DFT results

* Nb9O25P (I-4), native O interstitial: r2SCAN with HSE06 band edges (remark: By its imaginary polar vibration the perfect crystal would distort at 0 K, and these numbers are for the undistorted form) (2+/+) charge transition level above the VBM 0.40 eV, (2+/+) charge transition level below the CBM 3.29 eV, (+/0) charge transition level above the VBM 1.53 eV, (+/0) charge transition level below the CBM 2.15 eV, (0/2−) charge transition level above the VBM 2.36 eV, (0/2−) charge transition level below the CBM 1.32 eV
* silver zinc gallium telluride (AgZnGaTe3) (Cm), Ga vacancy: r2SCAN+rVV10 with HSE06 band edges (remark: further charges may be stable) (2−/3−) charge transition level above the VBM 0.80 eV, (2−/3−) charge transition level below the CBM 0.18 eV
* ZnTi(BO3)2 (P21/c), Si on B's site: HSE06 (remark: further charges may be stable) (+/0) charge transition level above the VBM 3.37 eV, (+/0) charge transition level below the CBM 1.01 eV
* lithium thallium oxide (Li5TlO4) (P42/nmc), O vacancy, Wyckoff site 8g, x = 0.25, y = 0.64, z = 0.02: r2SCAN with HSE06 band edges (remark: further charges may be stable) (2+/+) charge transition level above the VBM 1.26 eV, (2+/+) charge transition level below the CBM 2.05 eV, (+/0) charge transition level above the VBM 1.65 eV, (+/0) charge transition level below the CBM 1.65 eV